formula & symmetry & theory & mean distance d_avg of the 4 nearest atoms from the Pd site [angstrom] \\
\hline
monoclinic palladous chloride & #12 & rev-vdW-DF2 & 2.322 \\